Calculations on Mg3MoO6 (R3) with r²SCAN yield a polaron mass for electrons of 9.2 m₀.
Calculations on Y3In3HfSe8 (R-3m) with r2SCAN+rVV10 and r2SCAN yield a polaron mass for electrons of 0.79 m₀.